Computed values

Task: estimate the r2SCAN + harmonic transition-state theory result for silicon dangling bond with two Si neighbors and one O neighbor, near the interface between Si(001) and HfSiO4 (0.6 Å into the Si from interface 2, the lower (001) face of Si against HfSiO4, total charge +1, reaction: Si-H → bare Si + H in a nearby bond) (remark: one path at one site in one model; the products have a lower arrangement; only H's modes are counted; no tunnelling; the same calculation in HSE06 missed its lab check).
Answer: kinetic isotope effect on the reverse rate, hydrogen over deuterium (at 125 °C) 1.7 and kinetic isotope effect on the reverse rate, hydrogen over deuterium (at 400 °C) 1.5

Task: estimate the r2SCAN + harmonic transition-state theory result for silicon dangling bond with two Si neighbors and one O neighbor, near the interface between Si(001) and Al2O3 (0.6 Å into the Si from interface 1, the upper (001) face of Si against Al2O3, total charge 0, reaction: Si• + H2S → Si-SH + H) (remark: one path at one site in one model; the bonds that change differ from those named; the released atom ends up bonded, not free; only one step of a longer route, starting from an intermediate; only H's modes are counted; no tunnelling; not checked against measurements).
Answer: kinetic isotope effect on the reverse rate, hydrogen over deuterium (at 125 °C) 2.1 and kinetic isotope effect on the reverse rate, hydrogen over deuterium (at 400 °C) 1.7